With r2SCAN+rVV10, we obtain for a wurtzite Al0.67Sc0.33N(0001) capacitor with short-circuited Mo(110) electrodes (8 cation planes thick, ordered alloy with zigzag chains of the rarer cation, at -2% biaxial strain, bcc Mo strained to fit the film, abrupt single-domain model, at the interface that the polarization points toward) (remark: not checked against measurements; the electrode is strained by up to 6.3%) a Sc(film)–Mo(electrode) contacts per unit interface area of 18.8 per nm², a min. contact length (film Sc to electrode Mo) of 2.80 Å and a mean contact distance d(Sc_film–Mo_electrode) of 3.47 Å.
With r2SCAN+rVV10, we obtain for a capacitor at V = 0 (film: wurtzite Al0.67Sc0.33N (0001), both electrodes: TiN (111) with Ti termination) (8 cation planes thick, ordered alloy with zigzag chains of the rarer cation, rock-salt TiN strained to fit the film, abrupt single-domain model, with Mo in place of the metal of the electrode's first plane at its top interface, polarized toward the top interface, at the interface that the polarization points toward) (remark: not checked against measurements; the electrode is strained by up to 5.6%) a Sc(film)–Mo(electrode) contacts per unit interface area of 25.3 per nm², a min. contact length (film Sc to electrode Mo) of 2.79 Å, a mean contact distance d(Sc_film–Mo_electrode) of 3.65 Å, an Al(film)–Mo(electrode) contacts per unit interface area of 21.7 per nm², a min. contact length (film Al to electrode Mo) of 2.92 Å and a mean contact distance d(Al_film–Mo_electrode) of 3.00 Å.